DFT results

Re1 S8 Ti3 (space group P-6m2) / optB86b-vdW / largest local spin magnetic moment μ_spin: 0.000 Bohr magnetons
Al1 Ga3 O8 Zn2 (space group R-3m), +0.75% biaxial strain in the (0001) plane / PBEsol / V/N: 10.3 Å3/atom
pseudobrookite magnesium dititanate, +2% biaxial strain in the (001) plane, other dimensions held / PBE / theoretical lowest direct bandgap: 2.715 eV [observed: unstrained MgTi2O5 (Cmcm): band gap 3.6 eV (298 K)]
Cr1 Hg1 S4 Sr2 (space group P4/mmm) / PBE / net spin moment: 0.00 μB/atom
Pt1 Se4 Sn1 (space group P2/m), at 6 GPa / PBE+D3(BJ) / D(E) averaged from about 0.2 eV below to about 0.2 eV above EF: 0.176 states/eV per atom
HgZnSSe (space group R3m) / PET-OMAD-S (machine-learned potential) / shear modulus (VRH average): 20.71 GPa / modulus of elasticity (Hill average): 55.58 GPa / second-order elastic constant C11: 85.51 GPa / second-order elastic constant C12: 39.89 GPa / second-order elastic constant C13: 41.96 GPa / second-order elastic constant C33: 113.3 GPa
Cs1 F6 Mn1 Rb2 (space group P-1) / PBE+U / formation energy: -2.96 eV/atom
Cu2 Se2 Tl1 (space group I4/mmm) / vdW-DF-cx / D(E) averaged from about 0.2 eV below to about 0.2 eV above EF: 0.505 states/eV per atom